Computed values

Calculations on In4Cu4Bi3Sb [P-43m] with BEEF-vdW (remark: doubtful: it includes the strain energy of another functional's geometry) yield an energy of mixing ΔE_mix (reference states: InCuSb and InCuBi, both in space group F-43m) of -0.444 meV atom⁻¹.
With r²SCAN, we obtain for In4Cu4BiSb3 [P-43m] an energy of mixing ΔE_mix (reference states: InCuSb and InCuBi, both in space group F-43m) of 0.262 meV atom⁻¹.